DFT results

[DFT-r2SCAN] NbBO4 [I41/amd]: per-axis rms displacement of Nb atoms from equilibrium at 298 K = 0.045 Å, per-axis rms displacement of B atoms from equilibrium at 298 K = 0.057 Å, per-axis rms displacement of O atoms from equilibrium at 298 K = 0.063 Å
[r2SCAN+rVV10] terbium osmium iodide Tb₆OsI₁₀ [P1̄]: u_rms(I) along a at 298 K = 0.142 Å, u_rms(I) along b at 298 K = 0.138 Å, rms vibrational amplitude of iodine in the c direction at 298 K = 0.137 Å
[r2SCAN+U] calcium chromium niobium oxide Ca₂CrNbO₆ [P2₁/c]: mean Ca on-site force constant = 119 N/m, mean Cr on-site force constant = 351 N/m, mean Nb on-site force constant = 481 N/m, mean O on-site force constant = 203 N/m
[HSE06 + SOC] BaCa3Si10O6N12 [P1], electrons: maximum PF/τ at 300 K = 4.3 ×10¹⁰ W/(m K² s), maximum PF/τ at 600 K = 9.2 ×10¹⁰ W/(m K² s), maximum PF/τ at 900 K = 14 ×10¹⁰ W/(m K² s)